Simulation summary

Na2O3Sn (C2/m, no. 12)
functional: r²SCAN+rVV10
volume per atom: 11.8 Å3/atom